When a Zn atom (bonded to 4 O; 3.32 Å from the defect) (the lower in coupling of 2 such) at an O vacancy holding one H (charge -1; as H on metal; the missing O was bonded to 2 In and 1 Ga; nearest metals Ga at 1.6 Å, In at 1.7 Å, In at 2.4 Å, Zn at 3.3 Å and Zn at 3.7 Å) in amorphous indium gallium zinc oxide with an atomic ratio of In:Ga:Zn = 5:1:6 is calculated with r²SCAN (remark: such values missed their lab check; a learned potential made the glass; it may ionize in a larger cell; metals trap two of the electrons, and in HSE06 such forms are almost never as stable as charge +1), the ⁶⁷Zn NMR quadrupolar coupling parameter C_Q is 23.1 MHz and the asymmetry parameter of the nuclear quadrupole interaction is 0.54.
When Ga substituted at the W position in non-crystalline W$_{36}$Si$_{14}$N$_{50}$ (averaged over the different sites) is calculated with PBEsol on r2SCAN geometries (remark: not checked against measurements; a learned potential made the glass; the glass settled further at some sites; sites were chosen for an easy hop of the host's atom), the vacancy-mediated migration barrier into an adjacent W vacancy is 0.42 eV.
We ran r2SCAN+rVV10 on a Cl atom (in Cl5W; bonded to W, and to Hf of the surface) of reacted WCl6 (split into Cl5W (on Hf and O) and Cl (on Hf)) on hydroxylated monoclinic HfO2(-111), with 2.3 terminal OH and 2.3 bridging OH per nm² (coverage 0.76 per nm²) (remark: other products may be lower) and found that its length of the Cl–W bond is 2.50 Å, its chlorine–hafnium bond distance to the surface is 2.78 Å and its vertical offset Δz from the highest non-H atom of the pre-adsorption surface is 1.0 Å.
When one impact of a neutral 5 eV F atom on initially clean buckled-dimer Si(100)-p(2×2) with 13.5 F atoms added per nm² (perpendicular incidence, aimed 0.1 Å off the highest Si atom, path 1.30 Å from F (0.8 Å above the top) and 1.50 Å from F (0.6 Å above the top), substrate at 0 K, at maximum force on the projectile) is calculated with r2SCAN molecular dynamics (remark: the total energy wasn't well conserved; one trajectory, not a mean), the kinetic energy carried by the projectile is 1.29 eV.
When a neutral P atom on C's site in clean C(001)-2×1 (diamond) (surface supercell of 1.01 nm²) is calculated with r2SCAN+rVV10 (remark: a carrier lies partly on the slab's underside; its electronic state is in doubt; the reference's carrier lies at the surface, so it depends on that one's depth), the Bader charge of the P atom (in the fourth atomic layer (under a dimer row)) is 3.24 e and the Bader charge of the P atom (in the ninth atomic layer) is 3.22 e.
We ran rev-vdW-DF2 on an ordered monolayer of the sulfonic acid C8H18O3S (R-SO3H → RSO3* + ½ H2, R = octyl) on bare Pt(111) (3.75 molecules per nm², 1 per cell) (remark: this kind of calculation missed its lab check) and found that its height of the monolayer's topmost atom above that of the uncoated surface, excluding hydrogen atoms is 10.2 Å.
We ran DD-r2SCAN on Sr on La's site next to interstitial H in rhombohedral LaAlO3 (R-3c) (in its lowest form at each charge) (remark: rough, as the host's stress is far from linear; the pair may not be bound; not checked against measurements) and found that its minimum eigenvalue of the elastic dipole tensor P(q = -2), electron chemical potential at the VBM (positive for a defect that expands the host) is -1.4 eV, its second-largest principal value of the elastic dipole tensor P$_{ij}$ at q = -2 with the Fermi level at the valence band edge (positive sign for expansion) is 13.0 eV and its highest principal component of the elastic dipole tensor, P$_{max}$ (charge state -2, Fermi level at the valence band maximum, positive for expansion of the host) is 15.6 eV.
We ran TASK on r2SCAN+rVV10 geometries on substitutionally doped 2H-WS$_{2}$ (P63/mmc, Te on S, site fraction 6.25%, N_Te = 2.3×10²¹ cm⁻³) (bulk layered structure, periodically repeated neutral impurities, r2SCAN+rVV10 lattice of the pure host, spin-orbit coupling not included) (remark: not checked against measurements) and found that its shift of the lowest split CBM level upon doping is -0.114 eV, its unfolded spectral weight of the lowest component of the split conduction band minimum is 47 %, its shift of the second-lowest split CBM level upon doping is -0.019 eV and its spectral weight of the second-lowest level formed by splitting of the conduction band edge E$_{c}$ is 47 %.
We ran HSE06 on Ge on Si's site next to Si on N's site in β-Si3N4 (P63/m) (charge +2, spin 1/2, on the N site with 3 Si at a mean 1.74 Å, about Cs symmetry, nucleus: Ge with 5 N at 2.50 to 2.87 Å and 3 Si at 2.50 to 2.83 Å, part of the defect and with the most spin) and found that its ⁷³Ge quadrupolar coupling constant is -96.2 MHz, its nuclear quadrupole coupling asymmetry η is 0.39, its atomic spin population (Voronoi partitioning) is 0.293 electrons, its spin-up minus spin-down s occupation in the atom's PAW sphere is 0.001 electrons, its net p-electron spin within the atom's projector augmented-wave sphere is 0.175 electrons and its atomic d spin population ρ$_{d}$ (PAW sphere) is 0.009 electrons.
When the O interstitial near the SiO$_{2}$/4H-SiC(11$\bar{2}$0) interface (0.4 Å into amorphous SiO$_{2}$ from interface 2, bonded to 1 C + 2 Si at charge 0 and to 2 Si at charge -2) is calculated with TASK (remark: one site in one model; its rebonding leaves an atom further out short of a bond; its depth differs with its charge; the same calculation in HSE06 missed its lab check), the effective correlation energy U (negative for negative-U behavior), charge state -1 is 0.41 eV.
We ran HSE06-D3(BJ)//r2SCAN+rVV10 on the ligand transfer F* + HBr → Br* + HF, which hands Br to a top Si atom (originally bonded to 3 O and 1 F) on a-SiO$_{2}$ with 4.1 F/nm² (cell area 1.45 nm²) (remark: not checked against measurements; one patch of a glass that a learned potential made; the surface is metastable, as it has a lower form) and found that its reactant adsorption energy before reaction (negative means binding) is -0.38 eV, its energy change of reaction, separated reactants to products after desorption is 0.52 eV, its reaction energy before product desorption, relative to the separated reactants is 0.37 eV and its product desorption energy is 0.15 eV.
We ran r2SCAN (VASP) on interstitial Li at the intrinsic stacking fault on (111) in cubic indium arsenide (InAs) (F$\bar{4}$3m, No. 216) (charge q = +1, vs. its ground-state bulk site on the polar fault's lower-energy side) (remark: not checked against measurements; uncertain by about 0.005 eV from the potential step across the fault) and found that its site energy E$_{site}$ for a position adjacent to 4 In and 6 As, offset 12.8 Å from the middle of the fault toward the anion-polar face is 0.423 eV.
We ran a mean-field microkinetic model on optB88-vdW//rev-vdW-DF2 (worse than guessing on published processes) on thermal ALD of Ru on Ru(10$\bar{1}$1) using Ru(acac)2(CO)$_{2}$ and O$_{2}$ (doses: 10 Pa for 2 s then 100 Pa for 10 s, with 5 s purges, acac: acetylacetonate) (remark: this model missed its lab check; the precursor already loosens a ligand as it lands; the model has no sink for the precursor's carbon, so any that stays limits growth; saturation is unsure, as dense layers rebuild the surface) and found that its T$_{min}$ of the ALD window (scan range 50–400 °C) is 150 °C.
We ran r2SCAN-D4//ωB97X-D3(BJ) on the gas-phase dissociative electron attachment e⁻ + Pt(CO)3(CNMe) → Pt(CO)2(CNMe)⁻ + CO (CNMe: methyl isocyanide) (remark: not checked against measurements) and found that its thermochemical threshold at 0 K is -0.30 eV.
When the reaction CHC* → C2* + H* on Ru/Si-terminated CsCl-type RuSi(110) precovered with 14.4 Si per nm² (0.97 nm² cell) is calculated with r2SCAN+rVV10//rev-vdW-DF2 (remark: the same calculation in rev-vdW-DF2 missed its lab check on clean surfaces' barriers; the surface itself rearranges; the barrier may be too high, as the path starts above the reactants' lowest state), the reverse reaction barrier with respect to separately adsorbed products is 1.33 eV.
When the reaction O-SnMe(NMe2)2* + H2O → O-SnMe(NMe2)(OH)* + HNMe2 (co-reactant's ligand exchange; following O-H* + SnMe(NMe2)3 → O-SnMe(NMe2)2* + HNMe2; the grafted Sn is bonded to one O and one OH of the surface) on hydroxylated rutile-phase SnO$_{2}$(110) bearing 4.7 terminal and 4.7 bridging OH groups per nm² (surface supercell of 1.29 nm²) is calculated with RPBE//r2SCAN+rVV10 (remark: r2SCAN+rVV10 missed its lab check on barriers; a barrierless path may exist; a lower path may exist; no saddle was found; sensitive to the slab's thickness), the activation energy with respect to the adsorbed reactant is -0.70 eV.
When Ge3N4 (P63/m) (β-Si3N4-type structure, in tension along [10-10], other stresses relaxed) is calculated with r²SCAN, the true stress at 15% tensile strain is 34.5 GPa, the true stress at 17.5% tensile strain is 38.7 GPa, the true stress at 20% tensile strain is 41.7 GPa and the true stress at 22.5% tensile strain is 43.3 GPa.
When the reaction Ta(N(CH3)2)5* + H* → Ta(N(CH3)2)4* + HN(CH3)2* on N-terminated ε-TaN(10-11) is calculated with optB88-vdW//rev-vdW-DF2 (remark: the same calculation in rev-vdW-DF2 missed its lab check; the barrier may be far too high, as the path may not begin at the reactant's lowest pose; only an estimate, as no saddle converged), the activation barrier from reactants adsorbed at infinite separation is 1.74 eV.
When dissolved Cd in trigonal ditungsten carbide (W$_{2}$C) (P$\bar{3}$1m, No. 162) (chemical-potential range limited by precipitation of the pure elements or by vacancies forming spontaneously, without other compounds as competing phases) is calculated with r²SCAN (remark: this method missed its lab check), the equilibrium activation energy Q for diffusion via W vacancies in the W-rich limit, measured from its lowest-energy site is 4.31 eV and the activation energy for W-vacancy-mediated diffusion at equilibrium under C-rich conditions, referenced to the most stable site is 4.27 eV.
When In migration along the Σ5 (310)[001] symmetric tilt grain boundary in fcc Rh is calculated with RPBE (remark: the same calculation in r2SCAN missed its lab check; may depend on the cell's width), the Q ∥ [001] (incl. any defect formation) is 1.84 eV, the Q ∥ [1$\bar{3}$0] (incl. any defect formation) is 2.07 eV, the change in diffusion activation energy from bulk to boundary (direction of lowest activation energy) is -1.33 eV and the Q$_{gb}$,min − Q$_{bulk}$ + E$_{seg}$ is -2.01 eV.
We ran rev-vdW-DF2 on Al(C$_{2}$H$_{5}$)$_{3}$I* → Al(C$_{2}$H$_{5}$)$_{3}$* + I* on Al/Cu-terminated θ-CuAl$_{2}$(101) (remark: this method puts whole depositions too far uphill) and found that its ΔE$_{r}$ (each adsorbed species calculated separately) is -0.41 eV.
When an O atom (neighbours Ga at 1.82 Å (which has 4 O), Zn at 1.99 Å (5 O), In at 2.05 Å (6 O)) in amorphous InGaZnO4 of low density (5.24 g/cm³) (defect-free, quenched sample 5, 1 eV broadening, energy scale calibrated to ZnO's measured peak) is calculated with r2SCAN with half a core hole (remark: not checked against measurements; a learned potential made the glass), the absolute height of the 1st of 4 peaks in the oxygen K-edge absorption spectrum is 1.04 Mb, the σ$_{peak}$ (O K-edge, 2nd of 4 peaks) is 0.81 Mb, the absolute height of the 3rd of 4 oxygen K-edge absorption peaks is 0.67 Mb and the photoabsorption cross-section σ at O K-edge peak 4 of 4 is 0.60 Mb.
When Al(CH3CH(CH2)CH3)3* + RuCl4* → Al(CH3CH(CH2)CH3)3Cl* + RuCl3* on the Al-terminated RuAl(100) surface is calculated with RPBE//rev-vdW-DF2 (remark: this method puts whole depositions too far uphill; a bond is so stretched that an adsorbate may be little more than its pieces), the ΔE$_{r}$ (each adsorbed species calculated separately) is -0.65 eV.
When the 11 O atoms (those within 4 Å of the defect) at an O vacancy (charge +2; the missing O was bonded to 2 Ga and 1 Zn; nearest metals Ga at 1.4 Å, Zn at 2.2 Å, Ga at 2.5 Å, Zn at 2.7 Å and Zn at 2.8 Å) in amorphous In-Ga-Zn oxide (In:Ga:Zn = 2:1:3) is calculated with r²SCAN (remark: not checked against measurements; a learned potential made the glass; includes a lasting rearrangement of the glass; without the cell's charged background, about 0.2 eV higher per unit of positive charge), the average O 1s XPS binding-energy shift (initial-state approximation, referenced to the same atoms without the defect) is 0.31 eV.
We ran CCSD(T)//ωB97X-D3(BJ) on the gas-phase dissociation S(NMe2)2 → S(NMe2) + NMe2 (remark: not checked against measurements) and found that its 0 K bond dissociation energy is 2.11 eV.
When Ni migration by the vacancy mechanism in OsAl (Pm-3m) (on Al's site, paired with a vacancy of Al, rich limits set by the pure elements or spontaneous vacancies, ignoring other compounds) is calculated with PBEsol on r2SCAN geometries (remark: the same calculation in r2SCAN missed its lab check; an upper bound; diffusion in real samples may be far faster), the activation energy of diffusion with equilibrium vacancies, Os-rich is 6.03 eV and the activation energy of diffusion with equilibrium vacancies, Al-rich is 6.73 eV.
When a bilayer of GaSe-type GaInS2 (S-In-Ga-S from the bottom) on ZrS2 midway between AbC AbbA and AbC BccB stacking (atomic planes listed from the bottom, A/B/C for anions, layers strained to share one in-plane unit cell) is calculated with optB86b-vdW (remark: not checked against measurements), the energy relative to AbC AbbA stacking is 20.22 meV per unit cell, the interlayer spacing d (between the facing atomic planes) is 3.088 Å and the potential step (top vacuum minus bottom vacuum) is 403.8 mV.
When a Si atom (in Cl5Si2; bonded to 3 Cl and Si) of the adsorbed product of the step O-H* + Si2Cl6 → O-Si(SiCl3)Cl2* + HCl (SiCl3 = trichlorosilyl) on hydroxylated hexagonal (wurtzite) ZnO(10$\bar{1}$0) with terminal OH at 3.0, bridging OH at 3.0 and H$_{2}$O at 3.0 per nm² (adsorption density 0.75 nm⁻²) is calculated with HSE06 ΔSCF on r2SCAN+rVV10 geometries (remark: not checked against measurements; the product may have lower forms), the Si 2p3/2 binding energy shift relative to Si bonded to 3 Cl and Si in gas-phase Si$_{2}$Cl$_{6}$ is -1.40 eV.
When a Ga atom (bonded to 5 O; 3.77 Å from the defect) at an O vacancy holding one H (charge +1; as H on metal; the missing O was bonded to 1 In and 2 Ga; nearest metals Ga at 1.8 Å, In at 2.2 Å, Ga at 2.5 Å, Ga at 3.4 Å and Ga at 3.8 Å) in amorphous In-Ga-Zn oxide (In:Ga:Zn = 2:3:1) is calculated with HSE06 on r2SCAN geometries (remark: such values missed their lab check; a learned potential made the glass), the ⁷¹Ga C_Q is -36.3 MHz.
When B on C's site next to P on Si's site in 3C-SiC (F-43m) (3C polytype, charge +1, spin 1/2, about Cs symmetry, nucleus: B with 1 P at 1.86 Å and 3 Si at 1.95 to 2.02 Å, part of the defect and with the most spin) is calculated with r2SCAN on HSE06 geometries (remark: probably depends on the cell's size), the ¹¹B quadrupolar coupling constant C$_{Q}$ is 1.31 MHz and the atomic spin population (Voronoi partitioning) is 0.272 electrons.
We ran r²SCAN on a Ga atom (neighbours O at 1.80, 1.81, 1.91 and 2.08 Å; nearest metal Ga at 3.08 Å; 2.22 Å from the defect) at an O vacancy (charge +2; the missing O was bonded to 1 In, 1 Ga and 1 Zn; nearest metals Ga at 2.2 Å, In at 2.5 Å, Zn at 2.6 Å, In at 3.1 Å and Ga at 3.5 Å) in amorphous indium gallium zinc oxide with an atomic ratio of In:Ga:Zn = 3:2:1 (remark: not checked against measurements; a learned potential made the glass; without the cell's charged background, about 0.2 eV higher per unit of positive charge; with the core hole its sign may differ) and found that its Ga 1s XPS binding energy shift (initial-state approximation) referenced to the mean of all Ga sites in the defect-free film is 0.93 eV and its initial-state Ga 1s core-level binding energy shift relative to the same atom in the defect-free structure is 1.02 eV.
When 3C-SiC (F-43m) with V on 3.12% of the Si sites (1.5×10²¹ cm⁻³) (periodic array of neutral dopants, at the undoped r2SCAN lattice, site symmetry -42m, no spin-orbit coupling) is calculated with TASK on r2SCAN geometries (remark: not checked against measurements; another form is close in energy, and other methods may prefer it), the average energy of the spin-majority V d-derived level within the conduction band, referenced to the valence-band maximum is 3.24 eV, the bottom of the V d level in the majority-spin channel of the conduction band, relative to the valence band maximum is 2.52 eV, the top of the majority-spin V d level in the conduction band above the valence band edge is 4.38 eV, the filling fraction of the majority-spin V d state in the conduction band is 0.0 % and the V contribution to the V d level in the conduction band, majority-spin channel is 50 %.